First-principles data

When BaS [P63/mmc] (+2.4% uniaxial strain along [1-100]) is calculated with HSE06@PBE, the theoretical VBM–CBM gap is 3.27 eV. In experiments on unstrained BaS (rock salt, Fm-3m), the band gap is 3.8 eV. We ran SCAN on orthorhombic SSe₂Te₂Zn₅ [Imm2, No. 44] and found that its theoretical VBM–CBM gap is 1.42 eV. We ran PBE on rhombohedral LiN₂Ta [R3̄m, No. 166] and found that its orientationally averaged effective hole mass (harmonic average) is 0.360 m_0. When trigonal GaO₃Y [P3m1, No. 156] is calculated with MACE-MPA-0+D3(BJ) (machine-learned potential) (remark: without LO-TO splitting), the highest phonon wavenumber at q = 0 (without LO–TO splitting) is 658 cm-1. We ran PBE+D3(BJ) on rhombohedral GaSbSe₂Te [R3m, No. 160] and found that its cell parameter a is 3.994 Å, its cell parameter along the c axis is 27.75 Å, its theoretical density is 6.197 g/cm3 and its mean distance to the closest neighbouring atom is 2.765 Å. We ran PBEsol on wurtzite AlN and found that its orientationally averaged electronic relative permittivity ε_r,∞ is 4.568. In the lab, AlN (P63mc) shows an electronic permittivity of 4.6. We ran PBEsol on PbSiGe2 [P-4m2] (on the lattice of SnSiGe2) (remark: doubtful: differences from other cells or methods may come from unequal k-meshes, smearings or other settings) and found that its VRH shear modulus G is 28.07 GPa, its VRH Young's modulus is 74.22 GPa, its c11 is 111.9 GPa, its c12 is 42.74 GPa, its c13 is 55.41 GPa and its c33 is 94.22 GPa. When hexagonal BIn₂N₃ [P6₃mc, No. 186] is calculated with PET-OMat-S (machine-learned potential), the lowest optical phonon frequency at Γ (imaginary shown as negative) is -238.5 cm-1. When B1 CTa (uniaxial [111] strain of -3%) is calculated with PBEsol, the density of states within about 0.2 eV of the Fermi energy is 0.305 states/eV per atom, the average Fermi velocity is 9.587 10⁵ m/s, the strain energy per atom is 13.64 meV atom⁻¹ and the applied uniaxial stress (σ > 0 for tension) is -13.62 GPa. We ran r2SCAN on rhombohedral Al₂LaO₆Y [R32, No. 155] (uniaxial [112̄0] strain of +2.4%) (remark: doubtful: the cells may differ in a second way, such as a distortion that only some of them made, so their differences needn't come from the stated change) and found that its shortest center-to-vertex distance in the Y coordination polyhedron is 2.307 Å and its longest Y–X distance (X = first-shell neighbor) is 2.334 Å. We ran LAK on hexagonal Se₄VW [P6̄m2, No. 187] (uniaxial [11̄00] strain of -1.5%) and found that its density of states within about 0.2 eV of the Fermi energy is 0.090 states/eV per atom, its spin polarisation of the electronic states near the Fermi level is -42.16 % and its largest local magnetic moment (spin contribution) is 1.095 μB. When HgZn2S3 [P3m1] is calculated with HSE06@PBE, the theoretical VBM–CBM gap is 1.31 eV. When MnFeNi2 [Cmmm] is calculated with PBEsol, the magnetization M is 0.00 μ_B/atom. When Tl3AsSe3 [R3m] (+1.5% shear strain between [1-100] and [11-20]) is calculated with PET-OMat-S (machine-learned potential), the strain energy per atom is 0.089 meV atom⁻¹ and the stress in shear is 0.062 GPa. We ran PBE on rhombohedral Si₃Sn [R3m, No. 160] (with the lattice vectors of GeSi₃) (remark: without LO-TO splitting) and found that its highest phonon wavenumber at q = 0 (without LO–TO splitting) is 521 cm-1. When tetragonal Co₆TaTi [P4/mmm, No. 123] is calculated with PET-OMat-S (machine-learned potential), the mean atomic volume is 11.7 Å³ per atom. We ran PBEsol on LaB2 [P6/mmm] (-1.5% biaxial strain in the (11-20) plane) (remark: doubtful) and found that its strain energy per atom is 6.372 meV atom⁻¹. When monoclinic NbS₇SeW₃ [Pm, No. 6] (-2% isotropic strain within the (001) plane) is calculated with GFN1-xTB (tight binding) (remark: doubtful: the average over energy may be far from the value at the Fermi level itself, and can even change the other way), the density of states within about 0.4 eV of the Fermi energy is 0.322 states/eV per atom. We ran PBEsol on monoclinic AsFeS [P2₁/c, No. 14] (-2.25% biaxial strain in (001), no Poisson relaxation) (remark: doubtful) and found that its orientationally averaged effective hole mass (harmonic average) is 1.500 m_0 and its strain energy per atom is 20.69 meV atom⁻¹. We ran PBEsol on hexagonal AlBi₃Mn₂ [P6̄m2, No. 187] (at a pressure of 9 GPa) and found that its mean atomic volume is 20.7 Å³ per atom. When rhombohedral CdCl₂ [R3̄m, No. 166] (+0.75% isotropic strain within the (0001) plane) is calculated with PET-OMat-S+D3(BJ) (machine-learned potential) (remark: without LO-TO splitting), the highest phonon wavenumber at q = 0 (without LO–TO splitting) is 221 cm-1. We ran LDA on CdSe [P63mc] (on the lattice of CdS) and found that its theoretical lowest direct bandgap is 0.755 eV. As measured, unstrained CdSe (P63mc) has a band gap of 1.74 eV (300 K). When monoclinic BiGeMg₁₀ [C2, No. 5] is calculated with SevenNet-0 (machine-learned potential), the ΔE_f is -0.03 eV/atom. When ScGaB2N4 [P-42m] (+0.8% uniaxial strain along [110]) is calculated with PBE, the orientationally averaged effective hole mass (harmonic average) is 1.247 m_0. When rhombohedral AlIn₃O₆ [R3, No. 146] (-0.8% isotropic strain within the (0001) plane) is calculated with HSE03, the theoretical lowest direct bandgap is 3.059 eV. We ran LDA on CdZnTe2 [R3m] (-1.5% biaxial strain in the (0001) plane) and found that its strain energy per atom is 3.820 meV atom⁻¹ and its avg. in-plane stress (+ = tension) is -1.389 GPa. When tetragonal BiNaO₆Ti₂ [P4mm, No. 99] is calculated with PBE, the bulk modulus B is 62 GPa. When FeCo2Ni [P4/mmm] is calculated with EAM (force field), the VRH shear modulus G is 57.13 GPa, the VRH Young's modulus is 153.3 GPa, the c11 is 192.0 GPa, the c12 is 144.8 GPa, the c13 is 146.7 GPa and the c33 is 190.1 GPa. We ran PBE+D3(BJ) on romarchite (OSn) and found that its lowest optical phonon frequency at Γ (imaginary shown as negative) is 110.9 cm-1. We ran SevenNet-0 (machine-learned potential) on LiAuF6 [R-3] (+1.6% biaxial strain in the (0001) plane) and found that its mean atomic volume is 13.6 Å³ per atom. We ran revPBE on a 2D sheet of GaIn₅Se₄Te₂ (strained -3% along both in-plane axes) (remark: doubtful) and found that its E_vac − E_CBM is 3.59 eV. We ran PBEsol on tetragonal Al₃Cu₂Ir [P4/mmm, No. 123] and found that its ΔE_f is -0.44 eV/atom.